Simulation summary

Task: estimate the DD-PBE0 on HSE06 geometries result for Li on Ga's site next to P on N's site in wurtzite GaN (space group P63mc) (charge +1, spin 1/2, about C1 symmetry, nucleus: Ga with 3 N at 1.88 to 1.90 Å, 2.94 Å from the atom with the most spin) (remark: this charge is never the stable one; the isotropic part lacks core polarization).
Answer: isotropic ⁶⁹Ga hyperfine coupling a -1.75 MHz and axial ⁶⁹Ga hyperfine coupling b (A∥ = a + 2b) 7.44 MHz